We ran r²SCAN on triclinic Ca₂AgZnF₈ (space group P1̄) and found that its me* (2° from [11̄0]) is 6.0 m₀.